At the HISS+SOC level, TlSe-type InGaSe2 shows a V/N of 26.0 Å³/atom.
According to optPBE-vdW, LaAu2ScO4 in #12 has a CBM effective mass of 0.49 m_e.